Calculated properties

monoclinic Fe5Pt3Ni2 [P2/m] by r2SCAN (remark: doubtful: it includes the strain energy of another functional's geometry) -> formation energy from the elements -0.2 eV atom⁻¹
rhombohedral PbSiSb2 [R3m] by PBEsol -> formation energy from the elements 0.3 eV atom⁻¹
orthorhombic ZnSnCSe [I2_12_12_1] by PET-OMAD-S (machine-learned potential) -> formation energy from the elements 0.3 eV atom⁻¹
trigonal Li2SnGa2As [P3m1] by PET-OMAD-S (machine-learned potential) -> formation energy from the elements -0.3 eV atom⁻¹
hexagonal Au2Cu [P6_3/mmc] by WC (remark: doubtful: it includes the strain energy of another functional's geometry) -> formation energy from the elements 0.0 eV atom⁻¹
monoclinic Rh2AuAg [P2/m] by PBEsol -> formation energy from the elements 0.2 eV atom⁻¹
rhombohedral In3GaAl3As7 [R3m] by MACE-MPA-0 (machine-learned potential) -> formation energy from the elements -0.3 eV atom⁻¹
HfZr2GeO8 [Cm] by SCAN (remark: doubtful: it includes the strain energy of another functional's geometry) -> formation energy from the elements -3.3 eV atom⁻¹
orthorhombic MnCuAs [Pmm2] by PBEsol -> formation energy from the elements 0.0 eV atom⁻¹
orthorhombic ordered Al0.75In0.25N [Amm2], Imm2-type ordering by r2SCAN -> formation energy from the elements -1.2 eV atom⁻¹
KLiTa2O6 [Cmmm] by r2SCAN -> formation energy from the elements -2.9 eV atom⁻¹
tetragonal LuNi2B2C [I4/mmm] by MACE-MPA-0 (machine-learned potential) -> formation energy from the elements -0.5 eV atom⁻¹
trigonal PbGe2C3 [P3m1] by PBEsol -> formation energy from the elements 0.9 eV atom⁻¹
monoclinic ordered Sn0.5Ge0.5Te [C2/m], C2/m-type ordering by SCAN (remark: doubtful: it includes the strain energy of another functional's geometry) -> formation energy from the elements -0.1 eV atom⁻¹
trigonal ordered Ga0.5Al0.5P0.5Sb0.5 [P3m1] by PBEsol -> formation energy from the elements -0.2 eV atom⁻¹
Zn2SiO4 [I-42d] by SevenNet-0+D3(BJ) (machine-learned potential) -> formation energy from the elements -2.1 eV atom⁻¹; vs expt.: Zn2SiO4 (willemite, R-3): formation enthalpy = -1636.5 kJ/mol (298 K)
tetragonal ZrNbC2 [P4/mmm] by PBEsol -> formation energy from the elements -0.8 eV atom⁻¹
rhombohedral ordered InAl0.5Ga0.5O3 [R3] by LDA (remark: doubtful: it includes the strain energy of another functional's geometry) -> formation energy from the elements -2.2 eV atom⁻¹
ThCr2B6 [Immm] by MS2 (remark: doubtful: it includes the strain energy of another functional's geometry) -> formation energy from the elements -0.5 eV atom⁻¹
trigonal Mo3IrPt2Si3 [P3m1] by PET-OMat-S (machine-learned potential) -> formation energy from the elements -0.2 eV atom⁻¹
orthorhombic Mg2NiH4 [Cmmm] by PET-OMat-S (machine-learned potential) -> formation energy from the elements -0.2 eV atom⁻¹
hexagonal ordered W0.25Mo0.75Te2 [P-6m2] by optB88-vdW -> formation energy from the elements -0.1 eV atom⁻¹
hexagonal NbMoN2Br2 [P-6m2] by PBEsol -> formation energy from the elements -0.1 eV atom⁻¹
monoclinic FeNiBr4 [C2/m] by rev-vdW-DF2 -> formation energy from the elements -0.6 eV atom⁻¹